Calculated properties

Calculations on conduction electrons in zinc-blende magnesium selenide with PBEsol on HSE06 bands yield a DOS effective mass including valley degeneracy at room temperature of 0.21 m₀, an effective density of states N<sub>eff</sub> at room temperature of 0.24 ×10¹⁹ per cm³, a modeled Seebeck coefficient at a carrier concentration of 1 × 10¹⁸ cm⁻³ and 300 K of -250 μV/K, a calculated maximum power factor S²σ at room temperature of 3.5 μW/(cm K²), an optical dielectric constant of 4.20 and a low-frequency dielectric constant ε(0) of 6.7.